Simulation summary

crystal & symmetry & case & theory & surface energy [J/m2] \\
\hline
Ti(OH)4(100) slab & No. 43 & - & r2SCAN+U+rVV10 & 0.50 \\
B19 NbPt(001) slab & - & - & r²SCAN & 2.13 \\
HfZr3Fe4Ge2Si2(012) slab & No. 25 & - & r²SCAN & 2.19 \\
Al3VO6 & C2 & (101) surface & r2SCAN+U & 1.73 \\